formula & system & method & remark & result \\
\hline
wurtzite GaN doped with 20.8% B on the cation sites & zero stress, one Ga$_{38}$B$_{10}$N$_{48}$ SQS supercell, best unconstrained minimum-energy path found for switching 48 f.u. & HSE06 on r²SCAN+rVV10 geometries & - & calculated bandgap (at the transition state) 3.63 eV \\
gas-phase electron-impact dissociative ionization SiH(NH$_2$)$_3$ + e⁻ → H⁺ + Si(NH$_2$)$_3$ + 2e⁻ & - & r²SCAN-D4//ωB97X-D3(BJ) & not checked against measurements & thermochemical threshold E$_{th}$(0 K) 17.43 eV \\
hydroxylated (-111) surface of monoclinic ZrO$_2$, with 4.5 bridging OH groups per nm² & full inhibitor layer of aniline (bound by aniline + OH* → C6H6N* + H2O), 1.33 nm² slab cell, inhibitor loading 2.3 molecules/nm² & HSE06-D3(BJ)//r²SCAN+rVV10 & r2SCAN+rVV10 missed its lab check on layers' densities and losses & mean ΔE$_{rxn}$ per molecule -0.26 eV; reaction energy of putting back the most weakly held molecule -0.28 eV \\
Cl-covered Si(001)-2×1 & reaction GeCl2(g) + Cl* → GeCl3* (insertion in a surface bond) at a surface Ge atom next to Si, 2.36 nm² cell & transition-state theory on rev-vdW-DF2//r²SCAN+rVV10 & not checked against measurements & base-10 log of the elementary-step rate constant, in s⁻¹, from the adsorbed initial state at 800 °C 8.6; base-10 log of the elementary-step rate constant, in s⁻¹, from the adsorbed initial state at 1000 °C 9.1 \\